Calculated properties

compound	symmetry	case	theory	remark	result
ScTaN$_{2}$O	P4mm	pressure: 10 GPa	DFT-r2SCAN	-	electron effective mass 0.30 m_e
SnZnSeTe	R3m	-	r2SCAN+rVV10	-	crystallographic density D$_{x}$ 5.541 g/cm3; average nearest-neighbor distance 2.658 Å; a-axis length 4.096 Å; c 48.34 Å; average distance from the Zn site to the atoms in its nearest-neighbour shell 2.872 Å
Nb$_{2}$Sn$_{3}$SSe$_{9}$	P3m1	(0001) plane strained biaxially by +4.5%, remaining dimensions unchanged	r2SCAN+rVV10	-	DOS within ~0.4 eV of E$_{F}$ 0.367 states/eV per atom; strain energy 43.03 meV per atom; half-trace of the in-plane stress tensor (compression negative) 5.761 GPa
Mg$_{2}$SnSe$_{4}$	Fd-3m	+0.8% (001) biaxial strain	DFT-r2SCAN	-	crystallographic density D$_{x}$ 4.609 g/cm3; average nearest-neighbor distance 2.608 Å; shortest Se nearest-neighbour distance 2.574 Å; distance from selenium to the furthest atom in its first coordination sphere 2.712 Å; out-of-plane strain normal to (001) -0.985 %
FeCu$_{7}$	I4/mmm	in the FePd$_{7}$ lattice	DFT-PBEsol	-	average nearest-neighbor distance 2.716 Å; mean bond length between the Cu site and its 12 nearest neighbours 2.724 Å
Hg6Se4TeS	C222	-	SevenNet-l3i5 (machine-learned potential)	without LO-TO splitting	maximum zone-center phonon frequency (no LO-TO splitting) 217 1/cm
NbPdSi	Pnma	+2.4% (010) biaxial strain	PBEsol+DMFT	-	maximum long-time d-shell magnetic moment in the paramagnetic phase 0.125 μB; highest instantaneous on-site magnetic moment of the d electrons 1.740 μB; quasiparticle mass enhancement 1/Z 1.100
Zn3SSeTe	Imm2	-3% uniaxial strain along [010]	DFT-PBEsol	-	average volume per atom 22.7 A^3/atom
Cu$_{2}$CdGeS$_{4}$	P1	-	WC	doubtful: it includes the strain energy of another functional's geometry	E − E(I-42m ordering) 18.52 meV per atom
CaRh$_{3}$Ge$_{2}$	P6/mmm	ε = -3% along [0001], all other strain components zero	OFR2	-	strain energy 18.07 meV per atom; uniaxial normal stress (compression negative) -10.72 GPa
SnGe$_{6}$Se$_{3}$Te$_{4}$	R3m	+1.5% (0001) biaxial strain	DFT-r2SCAN	-	directional harmonic mean hole mass ⟨1/m$_{h}$*⟩⁻¹ 1.289 m_e
TaNb$_{3}$W$_{2}$Mo$_{6}$	Immm	-	DFT-r2SCAN	-	distance from niobium to the furthest atom in its first coordination sphere 2.797 Å